At the PET-MAD-S 1.6 (machine-learned potential) level, Lu incorporated on the La sublattice in LaBC in I4mm (1-in-8 replacement) shows a ΔE_sub of 0.20 eV. At the PBE+D3(BJ) level, the (100) surface of SnSiO4 in P-421m (9.1 Å film) (remark: doubtful: it includes the strain energy of another functional's geometry) shows a surface energy per unit area of 1.18 J/m2. At the PBE0@PBE level, a (010) slab of BaNCSCl in P2₁/m (6.9 Å thin film) shows a calculated minimum direct band gap of 5.864 eV. At the MACE-MPA-0 (machine-learned potential) level, GaAl4P4As in Cm shows a volume of 21.2 Å^3/atom.